the aqueous cleavage of the Si-N bond of Si(NH2)(OH)2-NH2 (a cluster model of silicon nitride) by H3PO4 (3 further explicit waters, etchant at 1 mol/L, associative path) was studied in LC-ωPBE-D3(BJ)/SMD//B3LYP-D4 (remark: this method missed its lab check), where its Gibbs free energy change from the separated reactants to the second intermediate, an adduct, at 25 °C equals -20.2 kJ/mol and its Gibbs free energy of the third intermediate (adduct) relative to the separated reactants at 25 °C equals -70.7 kJ/mol.
Within LC-ωPBE-D3(BJ)/SMD//B3LYP-D4, the aqueous cleavage of the Si-O bond of Si(OH)2F-OSiH3 (a cluster model of SiO2) by water (1 further explicit water, in pure water, associative path) (remark: this method missed its lab check; a structure keeps a stray imaginary mode) is found to have a Gibbs free energy change from the separated reactants to the second intermediate, an adduct, at 25 °C of 53.9 kJ/mol.